Sb2TeSe2 (R3m) (temperature: 600, bands: hse06, doping: 19) was studied in Boltzmann transport at a constant relaxation time (r2SCAN's bands fitted to HSE06's, with spin-orbit coupling), where its thermopower at n = 10¹⁹ cm⁻³ and T = 600 K within the constant scattering time approximation equals -208 μV K⁻¹, its m*$_{cond}$ (10¹⁹ electrons/cm³, 600 K) equals 0.25 m₀, its N$_v$*K* (n-type, 10¹⁹ cm⁻³, 600 K) equals 1.0, its doping-optimized n-type power factor at 600 K for a 10 fs scattering time equals 8.3 μW/(cm K²), its n-type PF_max (best axis, 600 K, τ = 10 fs) equals 32.7 μW/(cm K²) and its ratio of the maximum n-type power factor along the best axis to the worst-axis power factor at the same carrier concentration and 600 K equals 1.1. Within Boltzmann transport at a constant relaxation time (r2SCAN's bands fitted to HSE06's, with spin-orbit coupling), alpha-bismuth orthotantalate (temperature: 600, bands: hse06, doping: 19) is found to have a thermopower at n = 10¹⁹ cm⁻³ and T = 600 K within the constant scattering time approximation of -482 μV K⁻¹, a m*$_{cond}$ (10¹⁹ electrons/cm³, 600 K) of 1.87 m₀, a N$_v$*K* (n-type, 10¹⁹ cm⁻³, 600 K) of 1.2, a doping-optimized n-type power factor at 600 K for a 10 fs scattering time of 17.7 μW/(cm K²), an n-type PF_max (best axis, 600 K, τ = 10 fs) of 26.5 μW/(cm K²) and a ratio of the maximum n-type power factor along the best axis to the worst-axis power factor at the same carrier concentration and 600 K of 3.0. trigonal InGeSe$_3$ (#162) (temperature: 600, bands: hse06, doping: 19) was studied in Boltzmann transport at a constant relaxation time (r2SCAN's bands fitted to HSE06's, with spin-orbit coupling), where its thermopower at n = 10¹⁹ cm⁻³ and T = 600 K within the constant scattering time approximation equals -156 μV K⁻¹, its m*$_{cond}$ (10¹⁹ electrons/cm³, 600 K) equals 0.16 m₀, its N$_v$*K* (n-type, 10¹⁹ cm⁻³, 600 K) equals 0.9, its doping-optimized n-type power factor at 600 K for a 10 fs scattering time equals 4.3 μW/(cm K²), its n-type PF_max (best axis, 600 K, τ = 10 fs) equals 4.9 μW/(cm K²) and its ratio of the maximum n-type power factor along the best axis to the worst-axis power factor at the same carrier concentration and 600 K equals 1.6. rhombohedral PbSnTe$_2$ (#166) (temperature: 600, doping: 19) was studied in a constant relaxation time in r2SCAN with spin-orbit coupling, where its thermopower at n = 10¹⁹ cm⁻³ and T = 600 K within the constant scattering time approximation equals -133 μV K⁻¹ and its thermopower at 600 K for 10¹⁹ cm⁻³ hole doping within the constant scattering time approximation equals 202 μV K⁻¹.